First-principles data

Cs2HgGe2 [C2/m] by HSE06 hybrid DFT => computed minimum vertical gap between the valence and conduction bands 0.65 eV
Li5Sc4NbRh4CdSn5 [I-4] by r2SCANh => computed minimum vertical gap between the valence and conduction bands 0.99 eV, computed band gap with SOC 0.89 eV, crystal density 6.88 g/cm³, ΔE vs. competing phases 102 meV per atom
Na5LiB6O12 [C2] by HSE06 hybrid DFT => computed minimum vertical gap between the valence and conduction bands 6.04 eV
In4B9Se9 [P-1] by HSE06 hybrid DFT => computed minimum vertical gap between the valence and conduction bands 1.75 eV
CsBaSb [P63/mmc] by HSE06 hybrid DFT => computed minimum vertical gap between the valence and conduction bands 1.26 eV, computed band gap with SOC 0.98 eV
LiAl(TeO3)2 [R3] by HSE06+D3 => computed minimum vertical gap between the valence and conduction bands 4.83 eV, crystal density 4.83 g/cm³, ΔE vs. competing phases 62 meV per atom
AgCu2PSe4 [I-42m] by HSE06+D3 => computed minimum vertical gap between the valence and conduction bands 1.53 eV, computed band gap with SOC 1.49 eV, crystal density 5.77 g/cm³, ΔE vs. competing phases 1 meV per atom
HgAlSbTe [Pmm2] by r2SCANh => computed minimum vertical gap between the valence and conduction bands 0.49 eV, crystal density 6.15 g/cm³, ΔE vs. competing phases 60 meV per atom
Li2In3Si2Sb [Imm2] by HSE06 hybrid DFT => computed minimum vertical gap between the valence and conduction bands 0.87 eV
Cs4ZnSnBi2Te2 [C2] by HSE06 hybrid DFT => computed minimum vertical gap between the valence and conduction bands 1.33 eV, computed band gap with SOC 1.06 eV, crystal density 4.86 g/cm³, ΔE vs. competing phases 71 meV per atom
LaSbSiO6 [P-31c] by HSE06 hybrid DFT => computed minimum vertical gap between the valence and conduction bands 5.94 eV
Ra6LuAc(BO3)6 [R-3] by PBE0 => computed minimum vertical gap between the valence and conduction bands 6.34 eV, computed band gap with SOC 6.23 eV, crystal density 6.96 g/cm³, ΔE vs. competing phases 12 meV per atom
6H-gallium phosphide [P63mc] by r2SCANh => computed minimum vertical gap between the valence and conduction bands 2.46 eV, computed band gap with SOC 2.24 eV, crystal density 4.15 g/cm³, ΔE vs. competing phases -482 meV per atom [observed: GaP (F-43m): density = 4.13 g/cm³ (theoretical density); GaP (phase not stated): band gap = 2.24 eV (indirect, fundamental absorption edge); GaP (sphalerite, F-43m): smallest direct gap = 2.9 eV]
CuAsS2 [Pnma] by HSE06 hybrid DFT => computed minimum vertical gap between the valence and conduction bands 1.20 eV
BiZnAlSe4 [P4/nnc] by HSE06 hybrid DFT => computed minimum vertical gap between the valence and conduction bands 1.36 eV
NaMg3NbAs4 [P-43m] by HSE06 hybrid DFT => computed minimum vertical gap between the valence and conduction bands 2.20 eV
magnesium polonide [P63/mmc] by HSE06 hybrid DFT => computed minimum vertical gap between the valence and conduction bands 1.09 eV
BeCdSn2As4 [I-42m] by HSE06+D3 => computed minimum vertical gap between the valence and conduction bands 0.81 eV, computed band gap with SOC 0.64 eV, crystal density 5.73 g/cm³, ΔE vs. competing phases 10 meV per atom
Li2CuTaTe4 [P-42m] by r2SCAN meta-GGA => computed minimum vertical gap between the valence and conduction bands 1.94 eV, computed band gap with SOC 1.49 eV
SrSb2Te8Se2 [C2221] by HSE06 hybrid DFT => computed minimum vertical gap between the valence and conduction bands 1.10 eV, computed band gap with SOC 0.68 eV
Cu2ZnSnSe2S2 [Fmm2] by HSE06 hybrid DFT => computed minimum vertical gap between the valence and conduction bands 0.91 eV, crystal density 5.09 g/cm³, ΔE vs. competing phases 11 meV per atom
FeInF5 [C2/c] by r2SCAN+U => computed minimum vertical gap between the valence and conduction bands 1.70 eV, computed band gap with SOC 1.69 eV
Tl2PbZrSe4 [I-42m] by HSE06 hybrid DFT => computed minimum vertical gap between the valence and conduction bands 2.23 eV
chalcopyrite CuBTe2 by HSE06 hybrid DFT => computed minimum vertical gap between the valence and conduction bands 1.89 eV, computed band gap with SOC 1.59 eV